1T'-TaTe2
functional: optB86b-vdW
mass per unit volume: 9.17 g/cm³
energy relative to the most stable decomposition products: -40 meV per atom
N(E_F): 0.36 per eV per atom
measured: density 9.4 g/cm³ (monoclinic, 298 K)

VSe2Br2 (space group P-1, no. 2)
functional: r²SCAN+rVV10
mass per unit volume: 4.87 g/cm³
atomisation energy per atom: 3.39 eV per atom

Zn5Au5Pr2 (space group Cmmm, no. 65)
functional: r²SCAN+rVV10
mass per unit volume: 11.72 g/cm³
energy relative to the most stable decomposition products: 12 meV per atom
N(E_F): 0.47 per eV per atom

Al28CaO42 (space group R-3, no. 148), without spin polarization
functional: r²SCAN
mass per unit volume: 3.90 g/cm³
atomisation energy per atom: 6.23 eV per atom

Mn2BaAs2 (space group I4/mmm, no. 139)
functional: r²SCAN
mass per unit volume: 5.64 g/cm³
energy relative to the most stable decomposition products: -183 meV per atom
atomisation energy per atom: 3.84 eV per atom

HfIr3 (space group Pm-3m)
functional: r²SCAN
mass per unit volume: 20.52 g/cm³
energy relative to the most stable decomposition products: -140 meV per atom
atomisation energy per atom: 7.80 eV per atom
N(E_F): 0.65 per eV per atom

WZnBa2O6 (space group Fm-3m, no. 225)
functional: r²SCAN+rVV10
mass per unit volume: 7.76 g/cm³
energy relative to the most stable decomposition products: -31 meV per atom
atomisation energy per atom: 5.94 eV per atom

Cu2LaSb2 (space group Cmcm, no. 63)
functional: r²SCAN+rVV10
mass per unit volume: 7.66 g/cm³
energy relative to the most stable decomposition products: 54 meV per atom
atomisation energy per atom: 4.24 eV per atom
N(E_F): 0.25 per eV per atom

CuCo16Si15 (space group Fm-3m, no. 225)
functional: r²SCAN
mass per unit volume: 7.07 g/cm³
energy relative to the most stable decomposition products: 99 meV per atom
atomisation energy per atom: 5.02 eV per atom
N(E_F): 0.15 per eV per atom

olivine-type SmNaGeO4
functional: r²SCAN
mass per unit volume: 5.06 g/cm³
energy relative to the most stable decomposition products: -24 meV per atom
measured: SmNaGeO4 (Pna21): density 5.13 g/cm³ (single crystal, X-ray density, X-ray diffraction)

2H-TaS2 (space group P63/mmc), no spin
functional: r²SCAN+rVV10
mass per unit volume: 7.00 g/cm³
N(E_F): 0.757 per eV per atom
measured: TaS2 (hexagonal, P63/mmc): density 6.86 g/cm³

CrGeO4 (space group I41md)
functional: r²SCAN+U
mass per unit volume: 5.56 g/cm³
energy relative to the most stable decomposition products: 23 meV per atom
N(E_F): 0.04 per eV per atom

SnGa2MgAs4 (space group I-42m, no. 121)
functional: r²SCAN+rVV10
mass per unit volume: 4.87 g/cm³
energy relative to the most stable decomposition products: 24 meV per atom
atomisation energy per atom: 3.35 eV per atom

double perovskite IrCuSr2O6
functional: r²SCAN+U
mass per unit volume: 7.11 g/cm³
energy relative to the most stable decomposition products: -8 meV per atom

Bi2Au (space group Pa-3, no. 205)
functional: r²SCANh
mass per unit volume: 12.15 g/cm³
energy relative to the most stable decomposition products: 10 meV per atom

Th3Y (space group C2/m, no. 12)
functional: r²SCAN
mass per unit volume: 10.12 g/cm³
energy relative to the most stable decomposition products: 45 meV per atom
atomisation energy per atom: 5.44 eV per atom
N(E_F): 1.34 per eV per atom

Al3Zr2 (space group Fdd2, no. 43)
functional: r²SCAN+rVV10
mass per unit volume: 4.72 g/cm³
energy relative to the most stable decomposition products: 10 meV per atom
atomisation energy per atom: 5.21 eV per atom
N(E_F): 0.48 per eV per atom
measured: density 4.7 g/cm³ (X-ray density)

Si24Se47S (space group P1, no. 1)
functional: rev-vdW-DF2
mass per unit volume: 3.68 g/cm³
energy relative to the most stable decomposition products: 18 meV per atom

ZnNi2Ce2 (space group Immm, no. 71)
functional: r²SCAN+rVV10
mass per unit volume: 8.42 g/cm³
energy relative to the most stable decomposition products: 90 meV per atom
atomisation energy per atom: 4.34 eV per atom
N(E_F): 1.20 per eV per atom

SrNi4As2 (space group P42/mnm)
functional: r²SCAN+rVV10
mass per unit volume: 7.70 g/cm³
energy relative to the most stable decomposition products: 100 meV per atom
atomisation energy per atom: 4.41 eV per atom
N(E_F): 0.83 per eV per atom

Mn6AuAs7O24 (space group P21/m)
functional: r²SCAN+U
mass per unit volume: 4.83 g/cm³
energy relative to the most stable decomposition products: 57 meV per atom

Sr3Te2O9 (space group P6_3/mmc, no. 194)
functional: r²SCAN
mass per unit volume: 5.68 g/cm³
energy relative to the most stable decomposition products: 61 meV per atom
atomisation energy per atom: 4.65 eV per atom

Bi16Al31PdP16 (space group C2, no. 5)
functional: r²SCAN+rVV10
mass per unit volume: 4.91 g/cm³
energy relative to the most stable decomposition products: 120 meV per atom
atomisation energy per atom: 3.68 eV per atom

HfPt31S32 (space group Imm2, no. 44)
functional: r²SCAN
mass per unit volume: 10.00 g/cm³
energy relative to the most stable decomposition products: 42 meV per atom
atomisation energy per atom: 4.89 eV per atom
N(E_F): 0.19 per eV per atom

Ni2SbTe (space group P-6m2, no. 187)
functional: LDA
mass per unit volume: 9.05 g/cm³
energy relative to the most stable decomposition products: 9 meV per atom
N(E_F): 0.58 per eV per atom

GaSr2 (space group C2/m, no. 12)
functional: r²SCAN+rVV10
mass per unit volume: 3.44 g/cm³
energy relative to the most stable decomposition products: 8 meV per atom
atomisation energy per atom: 2.64 eV per atom
N(E_F): 0.50 per eV per atom

KSi2N3 (space group Cmc2_1, no. 36)
functional: r²SCAN
mass per unit volume: 3.40 g/cm³
energy relative to the most stable decomposition products: 21 meV per atom
atomisation energy per atom: 5.20 eV per atom

PbAu2P2 (space group Cmcm, no. 63)
functional: r²SCAN
mass per unit volume: 10.41 g/cm³
energy relative to the most stable decomposition products: -37 meV per atom
atomisation energy per atom: 3.47 eV per atom
N(E_F): 0.34 per eV per atom

Y2TaRu5B2 (space group P4/mbm)
functional: r²SCAN
mass per unit volume: 10.20 g/cm³
energy relative to the most stable decomposition products: -28 meV per atom
atomisation energy per atom: 6.55 eV per atom
N(E_F): 0.56 per eV per atom

RhBaAs2 (space group Cmcm, no. 63)
functional: r²SCAN+rVV10
mass per unit volume: 7.19 g/cm³
energy relative to the most stable decomposition products: 39 meV per atom
atomisation energy per atom: 4.48 eV per atom
N(E_F): 0.45 per eV per atom

Nb14S5 (space group Pnma)
functional: PBEsol
mass per unit volume: 7.98 g/cm³
energy relative to the most stable decomposition products: -9 meV per atom
N(E_F): 0.53 per eV per atom

VPtO4 (space group I4_1md, no. 109)
functional: r²SCAN+U
mass per unit volume: 8.29 g/cm³
energy relative to the most stable decomposition products: -4 meV per atom